First-principles data

C12H7NO3 in P-1 (at 1 GPa) was studied in r2SCAN+D3(BJ), where its theoretical energy gap equals 2.1 eV. Within GAM, UNiGa in P-62m is found to have a theoretical energy gap of 0.0 eV. In the lab, it shows a band gap of 0 eV (a metal, no gap).